Q: What does r2SCAN give for trigonal SrBiSbO6 in P-31c?
A: The electrons per atom (filled shells, Bi 6s) is 1.0, the band centre from the valence band top (filled shells, Bi 6s) is -8.44 eV, the electrons per atom (filled shells, Bi 6p) is 1.1, the band centre from the valence band top (filled shells, Bi 6p) is -3.50 eV, the electrons per atom (filled shells, Sb 5s) is 0.7 and the band centre from the valence band top (filled shells, Sb 5s) is -7.08 eV.

Task: estimate the r2SCAN result for cubic LaYIrZn in F-43m.
Answer: unscreened plasma energy of free electrons 4.69 eV, lowest plasmon 12.11 eV, sunlight absorbed by an opaque piece 42 %, daylight through a 10 nm film 36 % and mean interband ε2 from 800 to 2500 nm 39

Q: What does r2SCAN give for rhombohedral Hf3N2 in R-3c (remark: metallic, and in good metals electrons carry most of the heat)?
A: The bulk over shear modulus is 1.62, the longitudinal sound speed is 5.49 km/s, the transverse sound speed is 3.19 km/s, the mean sound speed is 3.54 km/s, the Debye temperature is 440 K and the minimum lattice thermal conductivity is 1.1 W/(m K).

Task: estimate the r2SCAN result for tetragonal YHfSi in P4/nmm.
Answer: resistivity times mean free path along worst axis 54.3 ×10⁻¹⁶ Ω m² and spin polarisation of current -5 %

Q: What does r2SCAN give for cubic MgCoRuSi in F-43m (remark: metallic, and in good metals electrons carry most of the heat)?
A: The electronic thermal conductivity by Wiedemann Franz at 300 K is 170 W/(m K), the bulk over shear modulus is 1.66, the longitudinal sound speed is 6.56 km/s, the transverse sound speed is 3.79 km/s, the mean sound speed is 4.21 km/s, the Debye temperature is 542 K and the minimum lattice thermal conductivity is 1.5 W/(m K).

Q: What does r2SCAN give for monoclinic CaAgGe2 in P2_1/m?
A: The permittivity at 633 nm (ε1) is 6.1 and the permittivity at 633 nm (ε2) is 13.

Task: estimate the r2SCAN result for ScMnGa2 in Cmcm.
Answer: shear modulus 60.7 GPa, Young's modulus 149 GPa, Poisson ratio 0.22, density 5.88 g/cm³, hydrostatic bulk modulus 89.5 GPa and universal anisotropy index 0.43

Task: estimate the r2SCAN result for LaNbN2 in Pnma.
Answer: colour CIELAB (L*) 70, colour CIELAB (a*) -6, colour CIELAB (b*) 12 and colour CIELAB (C*) 13